Computed values

Compound  Space group  System  Method  Work function Φ [eV]
In3Pt2  -  (0001)-oriented film, thickness of about 11 Å, with substitution of the outermost In by Zn  LDA  4.6
Ta2NbP  Cmcm  (010) surface, 4.8 Å film  HSE06  4.3
PtCaGeSi2  #107  (1 0 0)-oriented surface, 6.4 Å thin film  LDA  4.4
InPd3  #194  (0001)-oriented surface, 9.1 Å thin film  PBEsol  4.9